Simulation summary

Q: What does BEEF-vdW give for a neutral V(Co) center (next to 11 Co and 1 Ta) in TaCo8 in I4/mmm, tetragonal (periodic cell with 27 atoms)?
A: The density of states within about 0.4 eV of the Fermi level is 1.180 states/eV per atom, the spin polarisation near the Fermi level is -65.24 %, the net spin moment of the cell is 30.07 μB and the largest spin moment on one atom is 1.519 μB.

Task: estimate the PBEsol result for a Br(S) center (site 2 of 3) in Cu3AsS4 in Pmn21, orthorhombic (site fraction 1/16).
Answer: density of states within about 0.4 eV of the Fermi level 0.356 states/eV per atom

Q: What does PBEsol give for Y4CTe2 in P-1?
A: The density of states within about 0.4 eV of the Fermi level is 0.687 states/eV per atom.

Q: What does PBEsol give for Ni substituting for Pt (site 3 of 3) in Pt5P2 in C2/c (3.33% Ni)?
A: The density of states within about 0.4 eV of the Fermi level is 0.428 states/eV per atom.

Q: What does r2SCAN give for a neutral Ir vacancy in IrB3 in P63/mmc (32-atom cell)?
A: The density of states within about 0.4 eV of the Fermi level is 0.295 states/eV per atom.

Task: estimate the HSE06 result for Cd substituting for In in PdNi4In in F-43m (1 in 4).
Answer: density of states within about 0.4 eV of the Fermi level 0.596 states/eV per atom

Task: estimate the BEEF-vdW result for TaNbNi in Fmmm, orthorhombic.
Answer: density of states within about 0.4 eV of the Fermi level 1.030 states/eV per atom

Task: estimate the r²SCAN+SOC result for Ba8CuPt15 in R-3m, rhombohedral.
Answer: density of states within about 0.4 eV of the Fermi level 0.453 states/eV per atom

Q: What does PBEsol give for Ti2Ni2Sn in P42/mnm, tetragonal?
A: The density of states within about 0.4 eV of the Fermi level is 0.610 states/eV per atom, the shear modulus (Hill average) is 77.97 GPa, the Young's modulus (Hill average) is 201.2 GPa, the elastic constant C11 is 267.4 GPa, the elastic constant C12 is 114.0 GPa and the elastic constant C13 is 104.5 GPa.

Task: estimate the HSE12s result for HfFeNi4 in R3m, rhombohedral (remark: doubtful: the cell isn't fully relaxed).
Answer: density of states within about 0.4 eV of the Fermi level 0.439 states/eV per atom, spin polarisation near the Fermi level -24.22 %, largest spin moment on one atom 3.491 μB and energy of mixing from HfFe5 and HfNi5 in the F-43m structure -85.74 meV/atom

Task: estimate the PBEsol result for a Pb(Fe) center (6-fold site) in Fe3O4 in I41/amd, tetragonal (site fraction 1/12) (remark: doubtful: the cells may be in different spin or electronic states, so their differences needn't come from the stated change).
Answer: density of states within about 0.4 eV of the Fermi level 0.793 states/eV per atom, spin polarisation near the Fermi level -47.00 %, net spin moment of the cell 41.67 μB and largest spin moment on one atom 3.711 μB

Task: estimate the OFR2 result for Y2CoNiB2N2 in P-4m2, tetragonal.
Answer: density of states within about 0.4 eV of the Fermi level 0.323 states/eV per atom

Task: estimate the r2SCAN result for a Ni(Al) center (3-fold site) in RhAl3 in P63/mmc, hexagonal (site fraction 1/24).
Answer: density of states within about 0.4 eV of the Fermi level 0.191 states/eV per atom

Task: estimate the HSE06 result for a Lu(Sc) center in Sc2MoSi2 in P4/mbm, tetragonal (site fraction 1/12).
Answer: density of states within about 0.4 eV of the Fermi level 0.420 states/eV per atom

Q: What does HISS give for ZrTiPt2Pd4 in P4/mmm, tetragonal (remark: doubtful: the average over energy may be far from the value at the Fermi level itself, and can even change the other way)?
A: The density of states within about 0.4 eV of the Fermi level is 0.205 states/eV per atom.

Task: estimate the LDA result for a Cu(Ta) center (3-fold site) in ε-TaN in P-62m, hexagonal (site fraction 1/18).
Answer: density of states within about 0.4 eV of the Fermi level 0.201 states/eV per atom